According to DFT (r2SCAN), Al10Si2O19 [Pm] (remark: signs depend on the cell's orientation) has a piezoelectric strain coefficient d11 of -0.1 pC/N, a piezoelectric strain coefficient d12 of -0.1 pC/N, a piezoelectric strain coefficient d13 of 0.4 pC/N, a piezoelectric strain coefficient d15 of -0.4 pC/N, a piezoelectric strain coefficient d24 of 2.5 pC/N and a piezoelectric strain coefficient d26 of -1.2 pC/N.